Simulation summary

GW (G0W0 from PBEsol) gives TiSi2C3 (P3m1) (at 10 GPa) a calculated band gap of 1.7 eV. HSE gives thortveitite-type scandium pyrogermanate a calculated band gap of 6.4 eV. GGA-PBEsol predicts that Sc3HfZr2P6 (C2/m) has a calculated band gap of 0.0 eV. HSE predicts that ZrCoGe2Si2 (R3m) (on the lattice of TiCoGe2Si2) has a calculated band gap of 0.0 eV. r2SCAN+SOC gives IrPdCuAl intermetallic (F-43m) a calculated band gap of 0.0 eV. HSE gives AgCu5 (Pmmm) a calculated band gap of 0.0 eV. v2-sregTM gives Rb2CaCl4 (rubidium calcium chloride) (I4/mmm) a calculated band gap of 5.0 eV. HSE06+D3(BJ) predicts that ordered HfSnTe2.5S1.5 (P1) has a calculated band gap of 0.3 eV. HSE predicts that InGaSb2 (P-4m2) has a calculated band gap of 0.4 eV. Measurements on Ga0.5In0.5Sb (alloy, F-43m) find a band gap of 0.34 eV. LDA predicts that MoNiAl2 intermetallic (Fm-3m) (+3% biaxial strain in the (001) plane, other dimensions held) has a calculated band gap of 0.0 eV. HSE gives rocksalt magnesium selenide (Fm-3m) a calculated band gap of 2.7 eV. As measured, MgSe (zinc blende, F-43m) has a band gap of 4.05 eV (300 K). vdW-DF2 predicts that ordered Sn2Te2Se0.5S0.5 (P2/m) has a calculated band gap of 0.0 eV. GGA-PBEsol gives Ta3TiC4 (tantalum titanium carbide) (Pmmm) a calculated band gap of 0.0 eV. HSE gives Sr2Ir3Cu intermetallic (R-3m) a calculated band gap of 0.0 eV. AM05 predicts that Cs2NaInBr4 (P2/m) has a calculated band gap of 2.9 eV. rVV10 gives H2InCl5 (P1) a calculated band gap of 2.9 eV. HSE gives Ga5Al3N7P (P3m1) a calculated band gap of 0.0 eV. LDA+SOC gives MgYIr2Ga2 intermetallic (P-3m1) (-1% biaxial strain in the (0001) plane) a calculated band gap of 0.0 eV. HSE gives Tl2MgSiS4 (I-42m) (on the lattice of K2MgSiS4) a calculated band gap of 1.4 eV. GFN1-xTB (tight binding) gives TiS2 (Pbcn) (remark: doubtful: the gap is so narrow that the bands may be crossed or inverted) a calculated band gap of 0.1 eV. Experimentally, TiS2 (C6, P-3m1) has an optical gap of 0.7 eV (298 K, Ti1+xS2, x near 0). AM05 gives Ba2SeH2 (I4/mmm) a calculated band gap of 2.1 eV. LDA predicts that SrAuO2 (strontium gold oxide) (C2/m) has a calculated band gap of 1.4 eV. r²SCAN gives Pd2AgSn2 intermetallic (P-3m1) a calculated band gap of 0.0 eV. HSE03 gives ordered Fe2Sb0.5As0.5 (Imma) a calculated band gap of 0.0 eV. SCAN predicts that Sc2ZnAl3 intermetallic (R-3m) has a calculated band gap of 0.0 eV. HISS+SOC gives BaPtSn3 intermetallic (I4mm) a calculated band gap of 0.0 eV. r²SCAN gives Al2B3N5 (Imm2) (+1% biaxial strain in the (001) plane) a calculated band gap of 3.7 eV. GGA-PBEsol gives RbPbSbBr6 (P312) a calculated band gap of 2.7 eV. vdW-DF-C09 gives TiW2O8 (titanium tungsten oxide) (P-3m1) a calculated band gap of 2.5 eV. HSE gives NbP2 (Immm) a calculated band gap of 0.0 eV. M08-SO gives RbK2H2F (I4/mmm) (+1.5% biaxial strain in the (001) plane) a calculated band gap of 6.6 eV. HSE predicts that IrO2 (P42/mnm) (+3% uniaxial strain along [001]) has a calculated band gap of 0.0 eV. In the lab, unstrained IrO2 (rutile, P42/mnm) shows a band gap of 0 eV (metallic, no gap).